Calculated properties

Compound, Symmetry, Case, Functional, Remark, Surface energy [J/m2]
Ge₃SiC (0 1 0) surface, "Cm, No. 8", slab thickness = 3.7 Å, DFT (PBEsol), -, 0.78
MgPb₂S₂Se (112̄0) surface, "P3m1, No. 156", slab thickness = 6.1 Å, r²SCAN+rVV10, doubtful: it includes the strain energy of another functional's geometry, 0.69
PdAuAg (1 0 0) surface, "C2, No. 5", slab thickness = 9.2 Å, BEEF-vdW, doubtful: it includes the strain energy of another functional's geometry, 0.92
NiBi₂ (1 1 0) surface, "Pa3̄, No. 205", slab thickness = 9.2 Å, vdW-DF3-opt1, doubtful: it includes the strain energy of another functional's geometry, 0.69
YGe₃ (1 1 0) surface, "Cmcm, No. 63", slab thickness = 7.8 Å, DFT (r2SCAN), -, 1.13
Nb₄SnC₂S (112̄0) surface, "P6̄m2, No. 187", slab thickness = 8.1 Å, hybrid DFT (HSE06), doubtful: it includes the strain energy of another functional's geometry, 2.19
CrNi₂ (0 0 1) surface, "I4/mmm, No. 139", slab thickness = 10.7 Å, hybrid DFT (HSE06), doubtful: it includes the strain energy of another functional's geometry, 2.18
Ti2FeCoSb2, I-42d, "(110) surface, 4.1 Å film", DFT (PBEsol), -, 1.72
KCrSeTe (112̄0) surface, "R3m, No. 160", slab thickness = 3.9 Å, r²SCAN+rVV10, doubtful: it includes the strain energy of another functional's geometry, 0.45
TiMnIrZn (1 1 0) surface, "F4̄3m, No. 216", slab thickness = 4.2 Å, mBEEF, doubtful: it includes the strain energy of another functional's geometry, 1.70
BaMg₂AgGa (1 0 0) surface, "I4mm, No. 107", slab thickness = 4.7 Å, DFT (PBEsol), -, 0.76
HfTa2Ge2, P4/mbm, "(100) surface, 6.9 Å film", DFT (r2SCAN), -, 2.38
TiTa4Mo5, P4/mmm, "(101) surface, 9.4 Å film", PET-OMat-S (machine-learned potential), -, 2.88
Cs₂TlAs (0 1 0) surface, "P2₁/m, No. 11", slab thickness = 9.9 Å, SCAN, doubtful: it includes the strain energy of another functional's geometry, 0.22
Mg4NiAu2, R-3m, "(10-10) surface, 3.9 Å film", r²SCAN+rVV10, -, 1.26
GaAlAsSb (0 1 0) surface, "Cm, No. 8", slab thickness = 13.3 Å, DFT (PBEsol), -, 0.56
La₂NSeF (1 1 0) surface, "C2/m, No. 12", slab thickness = 3.8 Å, hybrid DFT (HSE06), "doubtful: the cells may differ in a second way, such as a distortion that only some of them made, so their differences needn't come from the stated change", 0.81
Ti5Se4, I4/m, "(001) surface, 3.4 Å film", r²SCAN+SOC, doubtful: it includes the strain energy of another functional's geometry, 1.18
SrCuP (112̄0) surface, "P6̄m2, No. 187", slab thickness = 18.2 Å, DFT (r2SCAN), -, 0.98
CeO, Fm-3m, "(001) surface, 12.3 Å film", GAM, -, 0.78
TaNb6Mo2, C2/m, "(100) surface, 19.5 Å film", hybrid DFT (HSE06), doubtful: it includes the strain energy of another functional's geometry, 3.01
Ru₂Rh₃Pt₄ (1 0 0) surface, "C2/m, No. 12", slab thickness = 5.5 Å, hybrid DFT (HSE06), doubtful: it includes the strain energy of another functional's geometry, 2.89
BaMg₂Bi₂ (1 0 1) surface, "I4/mmm, No. 139", slab thickness = 17.6 Å, HISS, doubtful: it includes the strain energy of another functional's geometry, 0.50
Au3Cu3Ga, P63/m, "(0001) surface, 9.0 Å film", DFT (PBEsol), -, 1.07
Ti₃Ru₂ (1 0 1) surface, "P4/mmm, No. 123", slab thickness = 6.0 Å, SevenNet-l3i5 (machine-learned potential), -, 2.12
MgSc₂Pd₃ (1 0 1) surface, "P4/mmm, No. 123", slab thickness = 9.3 Å, r²SCAN+rVV10, -, 1.86
In₅PAs₄ (1 0 0) surface, "I4/mmm, No. 139", slab thickness = 4.0 Å, PET-MAD-S 1.6 (machine-learned potential), -, 0.45
Co2Si, Pnma, "(110) surface, 7.3 Å film", hybrid DFT (HSE06), doubtful: it includes the strain energy of another functional's geometry, 1.55
Li₂CaI₄ (0 1 0) surface, "C2/m, No. 12", slab thickness = 11.4 Å, DFT (PBEsol), -, 0.23
Rh₄InSn₆ (1 0 0) surface, "I4̄2m, No. 121", slab thickness = 10.3 Å, WC, doubtful: it includes the strain energy of another functional's geometry, 1.29
TiW4, I4/m, "(110) surface, 14.9 Å film", hybrid DFT (HSE06), doubtful: it includes the strain energy of another functional's geometry, 4.13
SrTaIr (1 0 0) surface, "P4/nmm, No. 129", slab thickness = 4.5 Å, vdW-DF2, doubtful: it includes the strain energy of another functional's geometry, 1.24